DFT results

Calculations on PtNi3S6 in R-3, no. 148 (R-3 chemical order, 50% hetero-pairs) with HSE06 (remark: doubtful: it includes the strain energy of another functional's geometry) yield a total-energy difference E − E(ordered R3) of -4.072 meV atom⁻¹.

Calculations on FePd2Zn in I4/mmm (spins parallel) with HSE06 yield a magnetic moment per atom of 0.90 μB/atom.

With PBEsol, we obtain for Mn2Fe5Al in I4/mmm, no. 139 a calculated energy band gap of 0.00 eV.

Calculations on Pd5Au in Cmmm with MACE-MPA-0 (machine-learned potential) yield a G_Hill of 45.04 GPa, a VRH-averaged elastic modulus E of 122.2 GPa, a Voigt-Reuss-Hill Poisson ratio ν_VRH of 0.356, a polycrystalline longitudinal elastic wave velocity vl of 3.994 km s⁻¹, a polycrystalline transverse sound velocity of 1.887 km s⁻¹ and an elastic-constant Debye temperature TD of 251.1 K.

Calculations on Y4SeS2 in R-3m, no. 166 with LDA yield a V/N of 22.5 Å^3/atom.

Calculations on V2CAs2 in R-3m, no. 166 with N12 yield a calculated energy band gap of 0.00 eV.

With PET-OMat-S+D3(BJ) (machine-learned potential), we obtain for W4Se5Te3 in P3m1 (+1% biaxial strain in the (0001) plane) a V/N of 21.9 Å^3/atom.

Calculations on SiSb4Se7 in P-3m1, no. 164 with PET-MAD-S 1.6 (machine-learned potential) (remark: doubtful: it includes the strain energy of another functional's geometry) yield an enthalpy of formation of -0.19 eV/atom.

With r²SCAN, we obtain for Ca4GeTe2S3 in C2, no. 5 (ε_[100] = -2.4%, uniaxial) an elastic strain energy of 4.125 meV atom⁻¹ and a uniaxial stress (tension positive) of -2.010 GPa.

Calculations on InAl5NAs5 in Pmm2, no. 25 with PBEsol (remark: doubtful) yield an average high-frequency dielectric constant of 11.08 and a static refractive index n(0) averaged over directions of 3.329.

With MACE-MPA-0 (machine-learned potential), we obtain for Zr4AsSe5 in C2/m (+1.2% biaxial strain in the (001) plane) a V/N of 24.4 Å^3/atom.

Calculations on Al2Mo5 in C2/m, no. 12 with PET-OMAD-S (machine-learned potential) yield a K0 of 205 GPa.